First-principles data

At the r2SCAN+rVV10 level, an F atom (bonded to 3 Ta of the surface; one of 2 alike) of reacted XeF2 (split into Xe (with no bond to the surface) and 2 × F (on Ta)) on pristine tantalum (110) substrate (adsorbed at a surface density of 0.81 × 10¹⁴ per cm²) (remark: other products may be lower) shows a shortest F–Ta bond length to the surface of 2.19 angstrom, a d_max(F–Ta) to the surface of 2.31 angstrom and a height along the surface normal, measured from the adsorbate-free slab's topmost heavy atom of 1.4 angstrom.